## tetragonal (P42/nmc) ZrO2 with Nd on 6.25% of the cation sites and compensating vacancies on 1.56% of the O sites, clamped to the polar phase's (001) plane at 0% biaxial strain, in its own lowest orientation, one quasi-random Zr30Nd2O63 cell
PBEsol results
remark: the same calculation in r2SCAN+rVV10 missed its lab check
total energy difference with respect to the Pca2_1 ferroelectric film: 7.3 meV per formula unit